{"formula": "TaMo3Ge4Si4", "sg": "Pm, No. 6", "xc": "r²SCAN+rVV10", "mean density of states in a window of roughly ±0.4 eV centred on EF [states/eV per atom]": 0.200}
{"formula": "CsBr3", "sg": "Pnma", "case": "Se substituting for Br (4-fold site), 1 in 24", "xc": "hybrid DFT (HSE06)", "b [Å]": 6.834, "cell parameter along the c axis [Å]": 9.872}
{"formula": "BiSeBr", "case": "substitutional Sb impurity at the Se site in a sheet, sublattice concentration 1/12", "xc": "DFT (LDA)", "M_tot per cell [Bohr magnetons]": 1, "highest spin moment of any atom [Bohr magnetons]": 0.315}
{"formula": "Ruddlesden-Popper Sr3Fe2O6", "case": "(101) slab, 7.5 Å thick", "xc": "r²SCAN+rVV10", "remark": "not the ground state", "surface energy γ [J m-2]": 1.0}
{"formula": "KNa2Au3As2", "sg": "R-3m, No. 166", "xc": "DFT-PBEsol", "E_f [eV atom⁻¹]": -0.4}
{"formula": "Mg3Cd2HgS6", "sg": "Cm", "case": "neutral S vacancy (site 3 of 6), 36-atom cell, from the pure elements", "xc": "DFT-PBEsol", "defect formation energy [eV]": 3.6}
{"formula": "ordered Cd0.2Zn0.8Se0.4Te0.6", "sg": "Cm, No. 8", "xc": "r²SCAN+D3(BJ)-ATM+SOC", "remark": "doubtful: it includes the strain energy of another functional's geometry", "E_f [eV atom⁻¹]": -0.6}
{"formula": "Mg2PbMnO6", "sg": "R3, No. 146", "xc": "DFT (LDA)", "calculated largest spacing between adjacent energy levels near the Fermi level [eV]": 1.049, "calculated HOMO-LUMO energy gap ΔEHL [eV]": 1.049}